Computed values

4H-silicon carbide, defect pair of Si-site P and C-site B, 4H polytype, charge +1, spin 1/2, on the quasi-cubic site of C and the quasi-cubic site of Si, about C1 symmetry, nucleus: C with 4 Si at 1.87 to 1.89 Å, 3.14 Å from the atom with the most spin by r²SCAN on HSE06 geometries (remark: in a test radical the isotropic part was over 25% off the all-electron value) → ¹³C isotropic hyperfine parameter a_iso 4.32 MHz, ¹³C anisotropic hyperfine parameter b (A∥ = a + 2b) 3.10 MHz